DFT results

## hydroxylated monoclinic HfO2(-111), with 2.3 terminal OH and 2.3 bridging OH per nm², surface O atom (bonded to Mo of the adsorbate; accepting an H bond from O; 1.4 Å above the adsorbate-free surface's top heavy atom) beside the adsorbed product of the step O-H* + MoF6 → O-MoF5* + HF, coverage 0.76 per nm²
r2SCAN ΔSCF on r2SCAN+rVV10 geometries results
remark: its lab check passed, but had no case like this; the product may have lower forms; less sure, as electrons probably drifted into a level that the hole pulls down
oxygen 1s ionisation energy referred to the adsorbate-free surface's vacuum level after calibration against a single measured line: 536.87 eV
O 1s BE shift from the substrate signal: 1.66 eV
final-state (screening) contribution to the O 1s binding energy shift from the substrate line: -0.14 eV

## intermediate in the gas-phase exchange of ligands between TaI$_5$ and Al(CH$_3$)$_2$Cl to give TaClI$_4$ and Al(CH$_3$)$_2$I, singlet, with both the old and the new bonds
ωB97X-D3(BJ) results
entropy with respect to the infinitely separated reactants (298 K, 1 bar): -186.7 J/(mol K)
Σq_Hirshfeld (atoms of reactant 1): 0.07 e

## gas-phase reaction B(SiH3)Cl2 → B(SiH3)Cl + Cl
a collision-limit estimate on CCSD(T)//PBE0-D3(BJ) results
remark: not checked against measurements
maximum possible log10 k∞ at 200 °C, k∞ in s⁻¹: -37.0
maximum possible log10 k∞ at 300 °C, k∞ in s⁻¹: -27.7
maximum possible log10 k∞ at 400 °C, k∞ in s⁻¹: -21.1

## bixbyite In2O3 (Ia-3), interstitial O, in its lowest form at each charge
DD-r2SCAN results
remark: not checked against measurements
ε(+2/+1) − E$_v$: 0.91 eV
pressure dependence of the (+2/+1) level above E$_V$, d(E$_T$ − E$_V$)/dP: -10 meV/GPa
linear pressure coefficient of E$_{CBM}$ − ε(+2/+1): 45 meV/GPa

## YF$_3$ in its bulk form (Pnma), etch reaction YF3(s) + HNMe2(g) → YF2(NMe2)(g) + HF(g)
r2SCAN+rVV10 results
energy of the overall reaction per atom removed: 6.20 eV

## isolated W adatom on strained Ir(111) (in-plane ε$_{xx}$ = ε$_{yy}$ = −3%)
PBEsol results
remark: the same calculation in r2SCAN+rVV10 missed its lab check on metal adatoms
E$_{ad}$, free-atom reference (negative for exothermic adsorption): -6.873 eV

## tetragonal Pt$_2$CuAl (P4/mmm, tetragonal)
PBEsol + Boltzmann transport with electron-phonon scattering results
remark: the same calculation in r2SCAN missed its lab check
ρ$_a$(295 K), phonon-limited: 12.3 micro-ohm cm
c-axis phonon-limited resistivity at 295 K: 9.86 micro-ohm cm
phonon-limited electrical resistivity at 295 K from the direction-averaged conductivity: 11.4 micro-ohm cm
electron mean free path at 295 K, ρλ/ρ$_{ph}$: 18.7 nm

## reactant-side complex (gas-phase silylation, RhCl(CO)$_2$ + Si$_2$Cl$_6$ → Rh(SiCl$_3$)(CO)$_2$ + SiCl$_4$), singlet
ωB97X-D3(BJ) results
d(Rh–Cl) for the bond broken by the reaction: 2.32 Å
Mayer bond order of the Rh–Cl bond broken in the reaction: 0.63
length of the silicon–silicon bond that breaks during the reaction: 2.33 Å
Mayer index for the Si–Si bond that undergoes scission: 0.90
d(Rh–Si) for the bond formed by the reaction: 3.63 Å
Rh-Si Mayer bond order (bond formed by the reaction): 0.00

## InGaZnO$_4$ in a low-density amorphous state at 5.24 g/cm³, O atom (bonded to 2 In and 1 Zn; 3.31 Å from the defect) at an O vacancy (charge 0; the missing O was bonded to 1 Ga and 2 Zn; nearest metals Ga at 1.4 Å, Zn at 1.6 Å, Zn at 2.4 Å, Zn at 3.2 Å and In at 3.5 Å)
LAK on r2SCAN geometries results
remark: such values missed their lab check; a learned potential made the glass
nuclear quadrupole coupling constant C_Q of ¹⁷O: 5.15 MHz

## zb-GaN with 4.17% of the cation sites and 4.17% of the N sites left vacant for charge compensation, stress-free, Ga46N46 cell
r2SCAN results
remark: not checked against measurements
energy relative to the wurtzite-type (B4) structure: 28.2 meV per formula unit

## amorphous SiO$_2$ with 4.1×10¹⁴ OH/cm², MoO2Cl2 adsorbed on a full inhibitor layer of acetylacetone (enol) (bound by Hacac → C5H7O2* + H*; 0.7 per nm²), 1.45 nm² cell
rev-vdW-DF2//r2SCAN+rVV10 results
remark: not checked against measurements; one patch of a glass that a learned potential made; the slab has a lower form
non-dissociative adsorption energy (negative if bound): -0.81 eV

## restructured a-Al$_2$O$_3$ with OH groups after adsorption of 5.4 HF molecules per nm², 1.11 nm² cell
r2SCAN+rVV10 results
remark: a rebuilt layer, which a real surface needn't reach; one patch of a glass that a learned potential made
back-bond scission count per cell: 8

## S/RuAl(110) with 8.0 S atoms nm⁻² adsorbed on the originally clean surface, 1.00 nm² cell
r2SCAN+rVV10 results
remark: r2SCAN+rVV10's magnetism here may be an artefact; this method missed its lab check on level shifts
surface work function: 5.53 eV
work function change upon surface modification: 0.70 eV

## aqueous conversion of [Si(C3H2O4)2(OH)(H2O)]⁻ (octahedral, singlet, ligand bound by 4 carboxyl O) to [Si(C3H2O4)(C3H3O4)(OH)2]⁻ (trigonal bipyramidal, singlet, ligand bound by 3 carboxyl O, protonated at carboxyl O), balanced by liquid water; ligand, in any protonation state: malonate
ωB97M-V/SMD//B3LYP-D4 with no outer waters results
remark: not checked against measurements
Gibbs energy change under standard-state conditions at 25 °C: -9.3 kJ/mol

## reaction RuO(Cp)* → RuO* + (Cp)* on Ru(0001)
rev-vdW-DF2 results
remark: this method puts whole depositions too far uphill
energy of reaction with all species adsorbed separately: -0.20 eV

## GeSi3 (P-4m2), Co on Si's site, an ordered alloy, on the 1c site with 4 Si neighbours at a mean 2.36 Å
r2SCAN results
shortest Co–Si separation, defect charge +1: 2.22 Å
off-centre displacement of the Co atom at charge +1: 0.12 Å
shortest Co–Si separation, defect charge 0: 2.22 Å
off-centre displacement of the Co atom at charge 0: 0.04 Å

## Al_Ti in an amorphous-HfO$_2$ stack with TiN(001) electrodes on both sides, in the electrode's outer plane at interface 1, at a site bonded to 5 N + 1 O, 8.6×10¹³ per cm²
r2SCAN results
remark: one site in one model; not checked against measurements
defect formation energy, Fermi level at that of the electrode, fcc Al and hcp Ti references: 1.54 eV

## gaseous Hf(NMe2)3(NEtMe), name: tris(dimethylamido)(ethylmethylamido)hafnium
binary-encounter-Bethe (BEB) theory on Hartree-Fock orbitals with an ωB97M-V threshold results
remark: not checked against measurements; Hartree-Fock's electronic state may differ from DFT's
Maxwellian electron-impact ionization rate coefficient at T$_e$ = 2 eV: 1.6e-15 m³/s
Maxwellian electron-impact ionization rate coefficient at T$_e$ = 3 eV: 9.7e-15 m³/s
Maxwellian electron-impact ionization rate coefficient at T$_e$ = 5 eV: 5.4e-14 m³/s
Maxwellian electron-impact ionization rate coefficient at T$_e$ = 10 eV: 2.6e-13 m³/s

## orthorhombic Rh$_4$Pb$_5$ (Fmmm, orthorhombic), r2SCAN structure, axes a < b < c
HSE06 results
ballistic conductance per unit area across the (111) plane: 0.245 ×10¹⁵ S/m²

## bare Cu(100), ordered monolayer of the thiol C11H24S (R-SH → RS* + ½ H2, R = undecyl), 4.51 molecules per nm², 2 per cell
r2SCAN+rVV10 on rev-vdW-DF2 geometries results
remark: this kind of calculation missed its lab check; without the metal adatoms that real thiolates bind; such changes were mostly too negative
work function shift ΔΦ on coating: -1.90 eV

## amorphous indium gallium zinc oxide (In:Ga:Zn = 3:2:1 in atomic ratio) with interstitial oxygen, at a site where it rests at charge 0 as a peroxide ion, with O bonded to In at 2.11 Å, In at 2.34 Å, In at 2.56 Å, and O bonded to In at 2.17 Å, In at 2.26 Å, In at 2.31 Å
HISS results
remark: a learned potential made the glass; not checked against measurements, and a related check on crystals missed; a single hole may be bound too weakly; one site in one model; includes a lasting rearrangement of the glass
E$_c$ − ε(0/−1): 0.89 eV
E$_c$ − ε(−1/−2): 1.88 eV
ε(0/−1) − E$_v$: 2.55 eV
ε(−1/−2) − E$_v$: 1.56 eV

## gas-phase reaction e + ZrCl$_4$(CO) → ZrCl$_3$(CO) + Cl⁺ + 2e
B2GP-PLYP-D3(BJ)//ωB97X-D3(BJ) results
remark: not checked against measurements
thermochemical reaction threshold ΔE(0 K): 17.45 eV

## gas-phase reaction SeH(NCO) → SeH + NCO
a collision-limit estimate on ωB97M(2)//PBE0-D3(BJ) results
remark: not checked against measurements
maximum possible log10 k∞ at 200 °C, k∞ in s⁻¹: -10.7
maximum possible log10 k∞ at 300 °C, k∞ in s⁻¹: -5.9
maximum possible log10 k∞ at 400 °C, k∞ in s⁻¹: -2.5

## TiSi2 (Fddd), O trapped at a vacancy of Si
r2SCAN results
remark: not checked against measurements
log10 of the vacancy-to-host-atom ratio at which half of the oxygen is trapped at 100 °C: -27.4
log10 of the vacancy-to-host-atom ratio at which half of the oxygen is trapped at 400 °C: -15.3
log10 of the vacancy-to-host-atom ratio at which half of the oxygen is trapped at 800 °C: -9.7